DFT results

fcc Pt, neutral nitrogen at an interstitial site, 27-atom cell by r²SCAN (remark: doubtful) -> electronic density of states near the Fermi level (within about 0.4 eV) 1.270 states/eV per atom
trigonal Te [P3121], (0001) surface, 5.9 Å film by GGA-PBEsol -> conduction band minimum below the vacuum level 5.25 eV [measured: Te (P3121): electron affinity 4.6 eV]
HfZrO4 [Pmmn] by HSE06@PBE -> calculated VBM–CBM gap 6.24 eV
TiBrCl(100) [P4/nmm], 11.0 Å film by DFT-LDA -> ionisation energy 4.13 eV
PtNiSi2 [Pmn21], Fe substituting for Ni, 25% Fe by DFT-LDA -> electronic density of states near the Fermi level (within about 0.4 eV) 0.311 states/eV per atom
YScInN3 [Imm2], germanium dopant on an indium site, 1 in 5 by GGA-PBE -> substitution energy E_sub 0.91 eV
Remeika phase Ca3Rh4Sn13 by DFT-LDA -> E_form -0.57 eV per atom
Cd4MnS5 [Cm], neutral cadmium vacancy (site 4 of 4), 30-atom cell by GGA-PBEsol -> mean radial displacement of the defect's first coordination shell (positive outward) -0.120 Å, maximum host-atom displacement 0.254 Å
InAlSbAs [P3m1] by GGA-PBEsol -> calculated VBM–CBM gap 0.00 eV
Sc2GaAlO6 [R3] by GGA-PBE -> calculated largest spacing between adjacent energy levels near the Fermi level 4.403 eV, calculated energy gap between occupied and unoccupied states 4.403 eV
VPtSi [F-43m] by GGA-PBEsol -> electronic density of states near the Fermi level (within about 0.4 eV) 0.815 states/eV per atom, spin polarisation of the electronic states near the Fermi level 82.88 %, highest spin magnetic moment among all atomic sites 1.004 μ_B
CrSiTe3 [R-3] by r²SCAN+D3(BJ) -> lattice constant a 6.796 Å, unit-cell parameter c 20.77 Å, density 5.552 g cm⁻³, avg. NN distance rNN 2.520 Å, average layer spacing d_avg 6.922 Å [measured: a = 6.758 Å (hexagonal), density 5.621 g/cm³ (hexagonal, calculated from X-ray cell)]